First-principles data

At the DFT (r2SCAN) level, In2Pt2Sr [P21/m, no. 11] shows a minimum nearest-neighbour distance of 2.669 Å.
According to hybrid DFT (HSE06), As2BaMnO8 [C2/m, no. 12] (remark: not the ground state) has a minimum nearest-neighbour distance of 1.656 Å.